Calculated properties

## ZnTe in F-43m, Sn on Zn's site, neutral, Sn relaxed off the site, like an interstitial beside a vacancy, 1e20 defects/cm³, 300 K, relaxation-time approximation
r²SCAN + T-matrix and Boltzmann transport results
remark: this method missed its lab check
phonon frequency at 50% cumulative lattice thermal conductivity: 0.86 THz
phonon mean free path at 50% cumulative thermal conductivity: 220 nm

## 4H-SiC in P63mc, Mn on Si's site, 4H polytype, quasi-cubic (k) Si site, charge -1, 4 unpaired electrons, no free-carrier scattering, 1e20 defects/cm³, 300 K, relaxation-time approximation
HSE06 (partly with r²SCAN force constants) + T-matrix and Boltzmann transport results
remark: the same calculation in r2SCAN missed its lab check on dopants that give free carriers; the defect's scattering is probably a little low; leaves out scattering by the defect's spin or reorientation; rough, as its electronic state depends on the k-points
phonon frequency at 50% cumulative lattice thermal conductivity: 2.5 THz
phonon mean free path at 50% cumulative thermal conductivity: 1900 nm

## zinc-blende BP in F-43m, interstitial Al, charge +2, 1 unpaired electron, no free-carrier scattering, 1e20 defects/cm³, 300 K, relaxation-time approximation
PBEsol (partly with r²SCAN force constants) + T-matrix and Boltzmann transport results
remark: the same calculation in r2SCAN missed its lab check on dopants that give free carriers; leaves out scattering by the defect's spin or reorientation; from a small supercell, whose images affect the defect strongly; sensitive to a small gap between the defect's levels
phonon frequency at 50% cumulative lattice thermal conductivity: 3.4 THz
phonon mean free path at 50% cumulative thermal conductivity: 1000 nm

## monoclinic zirconia in No. 14, Ni in an interstitial position, defects of charge +2 at 1×10²⁰ cm⁻³, 300 K, single-mode relaxation time approximation, no scattering by free electrons or holes
PBEsol (partly with r²SCAN force constants) + T-matrix and Boltzmann transport results
remark: the same calculation in r2SCAN missed its lab check on dopants that give free carriers; the defect's scattering is probably a little low; the host's anharmonic force constants fit less well than usual
phonon frequency at 50% cumulative lattice thermal conductivity: 2.7 THz
phonon mean free path at 50% cumulative thermal conductivity: 27 nm

## AlSb in F-43m, Ta on Al's site, neutral, 2 unpaired electrons, 1e20 defects/cm³, 300 K, relaxation-time approximation
PBEsol (partly with r²SCAN force constants) + T-matrix and Boltzmann transport results
remark: the same calculation in r2SCAN missed its lab check; leaves out scattering by the defect's spin or reorientation
phonon frequency at 50% cumulative lattice thermal conductivity: 1.1 THz
phonon mean free path at 50% cumulative thermal conductivity: 180 nm

## β-gallium oxide in No. 12, vanadium dopant on a Ga site, Ga_oct site, q = +2, 1×10²⁰ defects cm⁻³, T = 300 K, RTA without phonon-electron scattering
r²SCAN + T-matrix and Boltzmann transport results
remark: this method missed its lab check on dopants that give free carriers; the defect's scattering is probably a little low; the change in the bonds probably reaches beyond the atoms calculated
phonon frequency at 50% cumulative lattice thermal conductivity: 2.0 THz
phonon mean free path at 50% cumulative thermal conductivity: 79 nm

## diamond (carbon), Cu in an interstitial position, RTA solution at 300 K, charge-neutral centers with 1 unpaired electron, N_def = 1×10^20 cm^-3
r²SCAN + T-matrix and Boltzmann transport results
remark: this method missed its lab check; leaves out scattering by the defect's spin or reorientation; rough, as its electronic state depends on the k-points; rough, as an atom is too loosely held to be harmonic; the force constants are rough
phonon frequency at 50% cumulative lattice thermal conductivity: 3.8 THz
phonon mean free path at 50% cumulative thermal conductivity: 1400 nm

## β-silicon nitride, Au in an interstitial position, defects of charge +1 at 1×10²⁰ cm⁻³, 300 K, single-mode relaxation time approximation, no scattering by free electrons or holes
HSE06 (partly with r²SCAN force constants) + T-matrix and Boltzmann transport results
remark: the same calculation in r2SCAN missed its lab check on dopants that give free carriers; the defect's scattering is probably a little low; this method makes the pure crystal's conductivity far too high
phonon frequency at 50% cumulative lattice thermal conductivity: 6.6 THz
phonon mean free path at 50% cumulative thermal conductivity: 100 nm